First-principles data

According to r2SCAN + SOC, Cs2SrSnCl6 (space group Fm-3m) has a valence-band spin-splitting energy of 0.00 meV, a valence-band spin-splitting coefficient α of 0.00 eV Å, a conduction band spin-splitting energy of 0.00 meV and a spin-splitting coefficient α_CB of 0.00 eV Å.

At the r2SCAN + SOC level, C6H7NS (space group P-1) shows a valence-band spin-splitting energy of 0.00 meV, a valence-band spin-splitting coefficient α of 0.00 eV Å, a conduction band spin-splitting energy of 0.00 meV and a spin-splitting coefficient α_CB of 0.00 eV Å.

According to r2SCAN + SOC, orthorhombic Cu2CdGeSe4 has a valence-band spin-splitting energy of 0.00 meV, a valence-band spin-splitting coefficient α of 0.25 eV Å, a conduction band spin-splitting energy of 0.00 meV and a spin-splitting coefficient α_CB of 0.30 eV Å.

At the r2SCAN + SOC level, CaWN3 (space group C2/m) shows a valence-band spin-splitting energy of 0.00 meV, a valence-band spin-splitting coefficient α of 0.00 eV Å, a conduction band spin-splitting energy of 0.00 meV and a spin-splitting coefficient α_CB of 0.00 eV Å.